First-principles data

Within HSE06, Ni$_2$PdF$_6$ (P4$_2$/mnm, no. 136) is found to have a magnetic moment per atom of 0.00 μB per atom. In$_2$WO$_3$ (P2$_1$/c, no. 14) was studied in r2SCAN, where its magnetic moment per atom equals 0.00 μB per atom.